Simulation summary

1. rhombohedral AlTi2N (space group R-3m): DFT (PBEsol) average volume per atom 13.0 Å³ per atom
2. TiRu5Al4 (space group P4/mmm): DFT (PBEsol) lowest ω_opt(Γ) (< 0 if imaginary) 79.50 cm^-1, ρab (phonon-limited, 300 K) 9.542 μΩ cm, phonon-limited resistivity along the c axis at 300 K 24.39 μΩ cm, EPC constant λ 0.351, mean free path of electrons at 300 K 7.776 nm
3. CdHg5Te6 (space group P3m1), +1.6% uniaxial strain along [0001]: Stillinger-Weber (force field) E_strain 1.300 meV/atom, longitudinal stress in uniaxial tension (+) or compression (−) 0.779 GPa
4. Co7Al2 (space group P-3m1): DFT (r2SCAN) incompressibility 179 GPa
5. orthorhombic SnCa2Se2S (space group Imm2), under biaxial strain of +0.75% in the (001) plane: rSCAN E_strain 0.877 meV/atom, half-trace of the in-plane stress tensor (compression negative) 0.777 GPa
6. tetragonal Al3FeMn2 (space group P4/mmm): MACE-MPA-0 (machine-learned potential) average volume per atom 12.7 Å³ per atom
7. rhombohedral InCa2CsCl6 (space group R3): DFT (r2SCAN) average volume per atom 31.1 Å³ per atom
8. tetragonal RuCaBa2O6 (space group I4/m): DFT (r2SCAN) (remark: not the ground state; doubtful) enthalpy of formation -2.43 eV atom⁻¹